Calculated properties

CaCu<sub>2</sub> in Imma, no. 74 by r2SCAN → unscreened Drude ħω_p 5.07 eV, smallest principal Drude plasma energy ħω_p 4.55 eV, position of the lowest plasmon resonance 7.57 eV, plasmonic FOM (−Re ε/Im ε) at 633 nm 0.56, opaque-surface solar absorptance α<sub>sol</sub> 34 %, luminous transmittance of a 10 nm thick film 32 %
La3Ge2Si4 in C2/m by r2SCAN → L* (CIELAB colour) 81, a* value 0.00, b* value 6, CIELAB chroma 6
La<sub>2</sub>Bi<sub>2</sub>Ti<sub>3</sub>O<sub>12</sub> in Fmm2, no. 42 by r²SCAN + SOC → r2SCAN E<sub>g</sub> w/ SOC 2.55 eV
Tb<sub>2</sub>MnGa<sub>6</sub> in Fm-3m, no. 225 by r2SCAN → L* (CIELAB colour) 78, a* value 1, b* value 0.00, CIELAB chroma 1
Ba2Cu2Ga in Immm by r2SCAN → V/N 28 Å^3/atom
Gd(IO<sub>3</sub>)<sub>3</sub> in P2<sub>1</sub>/c, no. 14 by r2SCAN → gadolinium 5d occupation number per atom 1.1, occupied Gd 5d band centre relative to the VBM -3.26 eV, gadolinium 4f occupation number per atom 7.1, occupied Gd 4f band centre relative to the VBM -2.32 eV, iodine 5p occupation number per atom 2.2, occupied I 5p band centre relative to the VBM -4.88 eV
CuMn<sub>2</sub>CrO<sub>6</sub> in P1, no. 1 by r²SCAN+U → net magnetization 1.06 T, spin polarization at E<sub>F</sub> 100 %
marsturite (NaCaMn<sub>3</sub>Si<sub>5</sub>O<sub>14</sub>(OH)) by r²SCAN+U → B/G 1.99, longitudinal acoustic velocity 7.10 km s⁻¹, transverse sound velocity 3.90 km s⁻¹, average sound velocity 4.34 km s⁻¹, Debye temperature (Θ<sub>D</sub>) 578 K, minimum lattice contribution to the thermal conductivity 1.7 W/(m·K)